We ran optB88-vdW//rev-vdW-DF2 on bond cleavage in Hf(CH₃)₂* to yield Hf(CH₃)* and CH₃* on the Si-terminated HfSi(210) slab (bulk cell with b < c < a) (remark: the same calculation in rev-vdW-DF2 missed its lab check) and found that its transition-state energy relative to the adsorbed reactant is 1.37 eV. When the reaction Mo(Cp)* → Mo* + (Cp)* on Si-terminated Mo5Si3(110) is calculated with RPBE//rev-vdW-DF2 (remark: the saddle has no imaginary mode on a rigid slab; a much lower path may exist), the transition-state energy relative to the adsorbed reactant is 3.37 eV.